With r²SCAN, we obtain for triclinic Ta<sub>8</sub>Nb<sub>2</sub>Al in P-1, no. 2 an elastic constant (C24) of 2.3 GPa, an elastic constant (C25) of -11.4 GPa, an elastic constant (C26) of -1.2 GPa, an elastic constant (C34) of -6.4 GPa, an elastic constant (C35) of 10.5 GPa and an elastic constant (C36) of 1.2 GPa.
Calculations on LiMgPdSn-type MnCoNiGa with r²SCAN yield an elastic constant (C11) of 252 GPa, an elastic constant (C12) of 144 GPa and an elastic constant (C44) of 140 GPa.
Calculations on ludwigite-type Ni<sub>2</sub>GaO<sub>2</sub>(BO<sub>3</sub>) with r2SCAN+U yield an elastic constant (C11) of 369 GPa, an elastic constant (C12) of 145 GPa, an elastic constant (C13) of 116 GPa, an elastic constant (C22) of 369 GPa, an elastic constant (C23) of 115 GPa and an elastic constant (C33) of 303 GPa.
With r²SCAN, we obtain for hexagonal Sc<sub>4</sub>C<sub>2</sub>SeS in P-6m2, no. 187 an elastic constant (C11) of 251 GPa, an elastic constant (C12) of 70.2 GPa, an elastic constant (C13) of 60.9 GPa, an elastic constant (C33) of 270 GPa and an elastic constant (C44) of 91.5 GPa.
With r²SCAN, we obtain for monoclinic Re<sub>2</sub>SbO<sub>6</sub> in C2/c, no. 15 an elastic constant (C46) of -12.1 GPa.
Calculations on rhombohedral Zr<sub>2</sub>PS<sub>2</sub> in R-3m, no. 166 with r2SCAN+rVV10 yield an elastic constant (C11) of 166 GPa, an elastic constant (C12) of 42.9 GPa, an elastic constant (C13) of 16.7 GPa, an elastic constant (C33) of 56.8 GPa, an elastic constant (C44) of 14.7 GPa and an elastic constant (C14) of -5.5 GPa.
Calculations on C10H8MnN14 in P-1 with r2SCAN+rVV10 yield an elastic constant (C44) of 4.7 GPa, an elastic constant (C55) of 9.2 GPa, an elastic constant (C66) of 3.4 GPa, an elastic constant (C14) of -2.0 GPa, an elastic constant (C15) of -1.1 GPa and an elastic constant (C16) of 2.1 GPa.
With r²SCAN, we obtain for orthorhombic La<sub>3</sub>ScO<sub>6</sub> in Cmc2<sub>1</sub>, no. 36 an elastic constant (C11) of 186 GPa, an elastic constant (C12) of 71.5 GPa, an elastic constant (C13) of 82.2 GPa, an elastic constant (C22) of 178 GPa, an elastic constant (C23) of 74.7 GPa and an elastic constant (C33) of 243 GPa.